Computed values

compound  symmetry  functional  result
RbLuGeTeO7  Ima2  DFT-PBEsol  shear modulus 77 GPa; Young's modulus 198 GPa
Co2Au2O5  P-1  r²SCAN+U  volume 13.2 Å³ per atom
(010) Ti4O surface  Cmce  DFT-PBEsol  work function 3.73 eV
MgGa2S4  I-4  r²SCANh  net moment 0.00 μB per atom